Computed values

With RPBE//rev-vdW-DF2, we obtain for CH3CHNCH3 adsorbed on Al-terminated Ni2Al3(10-11) (remark: the same calculation in rev-vdW-DF2 missed its lab check) a ΔE_ads (negative for stable adsorption) of -1.36 eV and a formation energy w.r.t. CH₄(g) + NH₃(g) + H₂(g) of 2.45 eV.